When NaLi3Be2Te2S2 (space group Cm) is calculated with HSE06 (remark: doubtful: the cell and its end members may not have kept one structure), the mixing enthalpy with respect to Cm NaLi3Be2S4 and Cm NaLi3Be2Te4 is 20.15 meV atom⁻¹.